Calculated properties

crystal, case, functional, remark, shortest bond length Al-O [Å], longest bond length Al-O [Å], bond length Al-O (to the adsorbate) [Å]
bare α-Al₂O₃ (0001) substrate, "surface Al atom (bonded to 3 O, and to O of the adsorbate; 0.4 Å above the adsorbate-free surface's top heavy atom) beside intact adsorbed AlMe2(OiPr), at a coverage of 0.73/nm²", r2SCAN+rVV10, "at best metastable, as a reacted form is lower", 1.72, 1.79, 1.86